Simulation summary

## amorphous In-Ga-O with In:Ga = 1:1, H atom (neighbours In at 1.77 Å (which has 5 O), In at 2.15 Å (6 O); nearest O at 2.54 and 2.58 Å) at interstitial H (charge -1; as H on metal; nearest metals In at 1.8 Å, In at 2.1 Å, Ga at 2.7 Å, In at 3.2 Å and Ga at 3.4 Å)
HSE06 on r2SCAN geometries results
remark: such values missed their lab check, which had only other elements; a learned potential made the glass; usually not the lowest form at this charge; includes a lasting rearrangement of the glass
²H quadrupolar coupling constant (C_Q): 0.057 MHz
asymmetry η_Q of the quadrupole coupling tensor: 0.28

## amorphous In-Ga-Zn oxide (In:Ga:Zn = 2:1:2), H atom (neighbours In at 1.81 Å (which has 5 O), In at 1.94 Å (4 O); nearest O at 2.63 and 2.68 Å) at an O vacancy holding one H (charge +1; as H on metal; the missing O was bonded to 2 In and 1 Ga; nearest metals In at 2.0 Å, Ga at 2.0 Å, In at 2.1 Å, Ga at 3.2 Å and Zn at 3.6 Å)
HSE06 on r2SCAN geometries results
remark: such values missed their lab check, which had only other elements; a learned potential made the glass; includes a lasting rearrangement of the glass
²H quadrupolar coupling constant (C_Q): 0.081 MHz
asymmetry η_Q of the quadrupole coupling tensor: 0.02